* tetragonal ordered W₀.₁Mo₀.₉ (P4/mmm, No. 123), (110) face, 8.9 Å thick: EAM (force field) surface energy 2.20 J/m2
* monoclinic IrWO₅ (Pm, No. 6): HSE06 density of states within about 0.4 eV of the Fermi level 0.191 states/eV per atom
* cubic YIn₇ (Fm3̄m, No. 225), Cd atom occupying an In lattice site (next to 10 In and 2 Y), 1 of 28 replaced: LDA density of states within about 0.4 eV of the Fermi level 0.482 states/eV per atom
* monoclinic ordered Sn₀.₁₂₅Si₀.₈₇₅C (C2, No. 5), neutral native C interstitial, supercell size: 48 atoms, reference: pure elements: SevenNet-l3i5 (machine-learned potential) formation energy 3.11 eV
* rhombohedral RuRh₂Co (R3̄m, No. 166), (112̄0) face, 4.0 Å thick: MACE-MPA-0 (machine-learned potential) surface energy 2.40 J/m2
* Cs4RhO4 (I4/m): PBEsol (remark: not the ground state) net magnetic moment 0.33 μB/atom
* rhombohedral CaSn₂ (R3̄m, No. 166), (112̄0) face, 4.4 Å thick: LDA work function 3.28 eV
* monoclinic CsGaO₂ (C2/m, No. 12): HSE06 volume 14.6 Å³/atom
* tetragonal Fe₂Co₅Ni₂Si (P4/mmm, No. 123): BEEF-vdW (remark: doubtful: it includes the strain energy of another functional's geometry) formation energy -0.05 eV/atom
* orthorhombic RaMg₂S₃ (Immm, No. 71), (010) face, 7.8 Å thick: HLE16 electron affinity 2.52 eV
* tetragonal Pt₂AgGa₂ (P4/mbm, No. 127), (100) face, 3.7 Å thick: PBEsol surface energy 1.60 J/m2
* monoclinic BaPt₂AsSb (P2₁/m, No. 11), (010) face, 4.6 Å thick: r2SCAN surface energy 0.60 J/m2